## triclinic LiCdBO3 (space group P-1)
r2SCAN shifted to the HSE06 gap results
onset of direct absorption at 1 per μm: 5.08 eV
computed onset above band gap: 0.82 eV
onset of direct absorption at 10 per μm: 5.86 eV
direct absorption at 589 nm: 0.00 per μm
efficiency of an ideal solar cell 0.5 μm thick by direct absorption: 0.0 %

## tetragonal Cu2Te2O5Br2 (space group P-4)
r2SCAN shifted to the HSE06 gap results
refractive index at long wavelengths: 2.09
electronic permittivity: 4.38
refractive index at 589 nm: 2.19
birefringence at long wavelengths: 0.132
birefringence at 589 nm: 0.149
Abbe number: 12